Within v2-sregTM, trigonal Sn<sub>4</sub>S<sub>2</sub>Se<sub>5</sub>Te in P3m1, no. 156 is found to have a N(E) within ~0.4 eV of E<sub>F</sub> of 0.158 states/eV per atom.